Formula; Space group; Method; Formation energy [eV/atom]
ordered LiMg0.25Zn2.75In5Te2Se9; C2, no. 5; r2SCAN+rVV10; -0.7